Simulation summary

Formula & Symmetry & Case & Theory & Remark & Result & expt. \\
\hline
CuAu-I-type GaSb0.5As0.5 & - & - & DFT-HSE06 & - & calculated Eg (direct) 0.683 eV & GaSb0.5As0.5 (alloy, F-43m): band gap 0.81 eV \\
ordered Mg0.2Zn0.8S & R3m, #160 & - & PET-OMat-S (machine-learned potential) & - & C44 25.30 GPa; VRH Poisson's ratio 0.302; aggregate compressional wave velocity VP 5.469 km/s; polycrystalline transverse sound velocity 2.914 km/s; elastic-constant Debye temperature TD 352.7 K & - \\
Ge1 O4 Ti1 & P312, #149 & -0.5% biaxial strain in the (0001) plane & DFT-PBEsol & doubtful & reciprocal of the direction-averaged inverse hole effective mass 2.492 m₀ & - \\
Co1 Fe1 Pt1 & I4mm, #107 & on the lattice of FeCoNi & revTPSS & - & density of states N(E) averaged over approximately EF ± 0.2 eV 0.981 states/eV per atom; average Fermi velocity 3.419 10⁵ m/s; spin polarisation near the Fermi level -44.27 %; maximum local spin moment 2.524 μB & - \\
Ge1 O6 Si2 & C222, #21 & +2% uniaxial strain along [010] & DFT-PBE & - & mean atomic volume 15.0 A^3/atom & - \\
CsCl-type CoSi & - & - & revPBE & doubtful: it includes the strain energy of another functional's geometry & ΔE relative to P213 204.0 meV/atom & - \\
Pb7 S2 Se5 & C2/m, #12 & - & DFT (LDA) & doubtful: the gap is so narrow that the bands may be crossed or inverted & calculated Eg (direct) 0.128 eV & - \\
pyrochlore Bi2Sn2O7 & Fd-3m, #227 & +4.5% biaxial strain in the (001) plane, other dimensions held & PET-OMat-S (machine-learned potential) & - & strain-induced change in total energy 55.84 meV/atom; avg. in-plane stress (+ = tension) 12.75 GPa & - \\
As1 Ga1 In2 Sb2 & P3m1, #156 & -1% uniaxial strain along [1-100] & PET-OMat-S (machine-learned potential) & - & strain-induced change in total energy 0.523 meV/atom; uniaxial stress (tension positive) -0.542 GPa & - \\
Dy2 Ir1 Ni1 & Fm-3m, #225 & +1% uniaxial strain along [001] & PET-OMat-S (machine-learned potential) & - & strain-induced change in total energy 0.660 meV/atom; uniaxial stress (tension positive) 1.072 GPa & - \\
Cd1 Mg2 O6 Zn3 & P3m1, #156 & -1.2% biaxial strain in the (11-20) plane & DFT-PBEsol & - & average electron effective mass 0.24 m₀ & - \\
B2 N1 P1 & R3m, #160 & +2% biaxial strain in the (0001) plane & DFT-PBE & - & strain-induced change in total energy 10.58 meV/atom; avg. in-plane stress (+ = tension) 9.353 GPa & - \\